Calculated properties

* protolytic elimination of HCl from SnH$_3$Cl + H$_2$ to form SnH$_4$ in the gas phase: r²SCAN-D4//ωB97X-D3(BJ) ΔH$_{rxn}$ at 298 K 76.6 kJ mol⁻¹
* protolytic elimination of HF from HfF$_4$ + CH$_3$SH to form Hf(CH$_3$S)F$_3$ in the gas phase: PW6B95-D3(BJ)//ωB97X-D3(BJ) (remark: the same calculation in ωB97M-V missed its lab check on transition metals' reaction enthalpies) ΔH$_{rxn}$ at 298 K 91.5 kJ mol⁻¹
* gas-phase reaction RuF5 + HBr → RuBrF4 + HF: CCSD(T)//ωB97X-D3(BJ) (remark: the same calculation in ωB97M-V missed its lab check on transition metals' reaction enthalpies) ΔH$_{rxn}$ at 298 K -99.3 kJ mol⁻¹
* H + Ta(CH$_3$)$_3$Cl$_2$ → H$_2$ + Ta(CH$_2$)(CH$_3$)$_2$Cl$_2$ (abstraction, gas phase): PBE0-D3(BJ)//ωB97X-D3(BJ) (remark: the same calculation in ωB97M-V missed its lab check on transition metals' reaction enthalpies) ΔH$_{rxn}$ at 298 K -22.7 kJ mol⁻¹
* abstraction reaction Ta(CH$_3$)$_3$Cl$_2$ + NH$_2$ → Ta(CH$_2$)(CH$_3$)$_2$Cl$_2$ + NH$_3$ in the gas phase: r²SCAN-D4//ωB97X-D3(BJ) (remark: the same calculation in ωB97M-V missed its lab check on transition metals' reaction enthalpies) ΔH$_{rxn}$ at 298 K -42.8 kJ mol⁻¹
* metathesis reaction SiCl(CH$_3$)$_3$ + GeH$_4$ → SiH(CH$_3$)$_3$ + GeH$_3$Cl in the gas phase: PBE0-D3(BJ)//ωB97X-D3(BJ) (remark: not checked against measurements) ΔH$_{rxn}$ at 298 K 48.8 kJ mol⁻¹
* gas-phase ligand exchange TaH3Cp2 + AlCl3 → TaH2Cp2Cl + AlHCl2: r²SCAN-D4//ωB97X-D3(BJ) (remark: not checked against measurements) ΔH$_{rxn}$ at 298 K 63.9 kJ mol⁻¹
* the gas-phase oxidative addition NiCl2 + SiH2Cl2 → Ni(SiH2Cl)Cl3: PBE0-D3(BJ)//ωB97X-D3(BJ) (remark: the same calculation in ωB97M-V missed its lab check on transition metals' reaction enthalpies; a species has a lower, rearranged form; an atom bridges the metal and another atom in the product; a species is a high-lying quintet, not what would really form) ΔH$_{rxn}$ at 298 K 291.8 kJ mol⁻¹
* abstraction Al(CH$_3$CH(CH$_3$)O)(CH$_3$)$_2$ + O → Al(CH$_3$C(CH$_3$)O)(CH$_3$)$_2$ + OH in the gas phase: CCSD(T)//ωB97X-D3(BJ) ΔH$_{rxn}$ at 298 K -34.4 kJ mol⁻¹
* protolytic elimination of CH$_3$OH from Hf(CH$_3$O)$_4$ + PH$_3$ to form Hf(CH$_3$O)$_3$(PH$_2$) in the gas phase: PBE0-D3(BJ)//ωB97X-D3(BJ) (remark: the same calculation in ωB97M-V missed its lab check on transition metals' reaction enthalpies) ΔH$_{rxn}$ at 298 K 99.7 kJ mol⁻¹
* the gas-phase protolysis W(CH3)5Cl + HCl → W(CH3)4Cl2 + CH4: PBE0-D3(BJ)//ωB97X-D3(BJ) (remark: the same calculation in ωB97M-V missed its lab check on transition metals' reaction enthalpies) ΔH$_{rxn}$ at 298 K -136.1 kJ mol⁻¹
* metathesis reaction ZrH$_3$F + SiH$_4$ → ZrH$_4$ + SiH$_3$F in the gas phase: r²SCAN-D4//ωB97X-D3(BJ) (remark: not checked against measurements) ΔH$_{rxn}$ at 298 K 134.1 kJ mol⁻¹